Q: What does G0W0 from HSE06 give for β-CdTeO3 (Pnma) (on the r2SCAN structure)?
A: The computed minimum vertical gap between the valence and conduction bands is 4.82 eV.

Task: estimate the vdW-DF-cx result for monoclinic Na2In2GeSe6 (No. 9).
Answer: computed minimum vertical gap between the valence and conduction bands 1.34 eV
In the lab, Na2In2GeSe6 (Cc) shows a band gap of 2.47 eV (monoclinic).